Calculated properties

At the r²SCAN+rVV10 level, N2 on fluorinated r-TiO2(110) with terminal and bridging F densities of 5.2 and 5.2 nm⁻² (coverage 0.87 per nm², intact) (remark: the surface is metastable, as it has a lower form) shows a smallest interatomic distance between non-bonded adsorbate N and surface Ti atoms of 3.91 Å and a largest change in d(N–N) from the free to the adsorbed molecule of 0.000 Å.